Computed values

Q: What does DFT (r2SCAN) give for a (1 1 1) slab of Fr2PdBr6 [No. 225] (12.4 Å film)?
A: The γ_surf is 0.09 J/m².

Task: estimate the OFR2 result for MnAgAl2 [No. 123] (remark: doubtful: it includes the strain energy of another functional's geometry).
Answer: enthalpy of formation -0.19 eV atom⁻¹

Task: estimate the DFT (r2SCAN) result for SnGe7Si4 [No. 6].
Answer: enthalpy of formation 0.04 eV atom⁻¹

Task: estimate the rVV10 result for Sn4S3Se3Te2 [No. 6].
Answer: N(E) within ~0.4 eV of E_F 0.310 states/eV per atom

Task: estimate the HISS+SOC result for a (1 1 0) slab of CaLaAuZn [No. 216] (5.2 Å film).
Answer: N(E) within ~0.2 eV of E_F 0.612 states/eV per atom

Task: estimate the WC result for Co4P4Te3Se [No. 7].
Answer: calculated electronic band gap 0.34 eV

Task: estimate the optB88-vdW result for the (11-20) surface of TiWN2 [P3m1] (7.6 Å film).
Answer: N(E) within ~0.2 eV of E_F 0.472 states/eV per atom

Task: estimate the DFT (r2SCAN) result for Cd_Zn in Ba4AgZn [No. 123] (1 in 4).
Answer: unit-cell parameter a 4.166 angstrom, c-axis length 15.27 angstrom, average bond length at the dopant site (8 nearest neighbors) 3.559 angstrom and volume change per atom 1.109 %

Q: What does MACE-MPA-0 (machine-learned potential) give for La_Cu^{0} in La4CuZn [No. 123] (24-atom cell, from the pure elements)?
A: The energy of formation is 0.90 eV.

Task: estimate the DFT (PBEsol) result for a (10-10) slab of La3RhAl3Sn2 [No. 189] (19.3 Å film).
Answer: WF 3.14 eV

Task: estimate the PBEsol+D3 result for NaLuPo2 [No. 166] (remark: doubtful: it includes the strain energy of another functional's geometry).
Answer: enthalpy of formation -1.00 eV atom⁻¹

Q: What does DFT (r2SCAN) give for V4GaGeC2 [No. 187]?
A: The N(E) within ~0.2 eV of E_F is 0.503 states/eV per atom.